DFT results

Within PET-OMat-S (machine-learned potential), Nb2Au (space group I4/mcm, tetragonal) is found to have an elastic stiffness coefficient c44 of 52.86 GPa, a Poisson's ratio from the Hill-averaged bulk and shear moduli of 0.379, a longitudinal acoustic velocity (polycrystalline average) of 4.532 km/s, a shear sound speed (polycrystalline) of 2.004 km/s and a Debye characteristic temperature from elastic data of 254.0 K.
Within PET-OMat-S (machine-learned potential), LiMgP (space group P63mc, hexagonal) is found to have an elastic stiffness coefficient c44 of 26.17 GPa, a Poisson's ratio from the Hill-averaged bulk and shear moduli of 0.234, a longitudinal acoustic velocity (polycrystalline average) of 6.779 km/s, a shear sound speed (polycrystalline) of 3.993 km/s and a Debye characteristic temperature from elastic data of 500.9 K.